Simulation summary

Nb3Ta5 in P4/mmm; r²SCAN; density of states within about 0.2 eV of the Fermi level: 1.344 states/eV per atom
fcc Au, +1.5% biaxial strain in the (111) plane, other dimensions held; AM05; density of states within about 0.2 eV of the Fermi level: 0.296 states/eV per atom; mean Fermi velocity: 13.13 10⁵ m/s
Ti2WCu6 in P6/mmm, at 4.5 GPa; SCAN+rVV10; density of states within about 0.2 eV of the Fermi level: 0.317 states/eV per atom
Sc3Fe2RuSi3 (scandium iron ruthenium silicide) in Amm2, No. 38; PBEsol; density of states within about 0.2 eV of the Fermi level: 0.455 states/eV per atom; spin polarisation near the Fermi level: 2.85 %; largest spin moment on one atom: 0.436 μB